In2AlN3, (100)-oriented film, about 10 Å thick (on the ordered crystal's own axes) by WC => ionization energy 5.22 eV
orthorhombic Mg4ZnO5 (Immm, #71) by PBEsol => lattice constant a 2.989 Å, lattice constant b 4.221 Å, lattice constant c 14.92 Å, density 4.279 g/cm³, mean distance to the nearest neighbour 2.102 Å, mean distance from Zn to its 6 nearest neighbours 2.130 Å
trigonal Ga3AlN4 (P3m1, #156) by PBEsol => volume 11.1 Å³/atom
Ruddlesden-Popper dibarium stannate(0 0 1) slab (I4/mmm, #139), 13.3 Å film by HSE06@PBE => calculated band gap 3.94 eV
1T-platinum(IV) selenide, arsenic at the selenium position (As_Se), under +1.6% of biaxial strain in the (0001) plane, 1 in 18 by LDA (remark: doubtful: it includes the strain energy of another functional's geometry) => substitution energy 0.10 eV
rhombohedral InGa4P3As2 (R3m, #160) by MACE-MPA-0+D3(BJ) (machine-learned potential) => lowest optical phonon at the zone centre (negative if imaginary) 39.33 cm⁻¹
layered LiCoO2 (R-3m), (11-20) surface, 8.5 Å film by PBE => work function 4.40 eV; vs measured: LiCoO2 (R-3m): work function 4.36 eV (p-type)
orthorhombic Ga2S2Se(1 0 0) slab (Imm2, #44), 3.7 Å film by PBEsol+D3(BJ) => electron affinity 3.66 eV
monoclinic YSc4Al2N7 (Cm, #8), neutral vacant scandium site (Va_Sc) (site 4 of 4), 42-atom cell by PBEsol => largest spin moment on one atom 0.099 μB
tetragonal Fe2CoPd(1 1 0) slab (P4/mmm, #123), 5.8 Å film by PET-OMat-S (machine-learned potential) => surface energy 2.00 J/m2
tetragonal MgTe3(1 0 0) slab (P-421m, #113), 3.9 Å film by RPBE (remark: doubtful: it includes the strain energy of another functional's geometry) => surface energy 0.16 J/m2
triclinic Al3InGa2Sb6 (P1, #1) by PBE => formation energy -0.14 eV/atom
tetragonal bismuth orthotantalate(1 1 0) slab (I41/amd, #141), 10.5 Å film by PBE (remark: doubtful: it includes the strain energy of another functional's geometry) => surface energy 0.51 J/m2
monoclinic Ni3Cl5Br (Cm, #8) by vdW-DF2 => formation energy -0.93 eV/atom
cubic Cr3Ga (Pm-3n, #223), vanadium at the chromium position, 1 in 24 by PBEsol => substitution energy -0.35 eV
triclinic Sn2SiGeO8 (P1, #1) by PBE => mean electron effective mass 0.59 m_e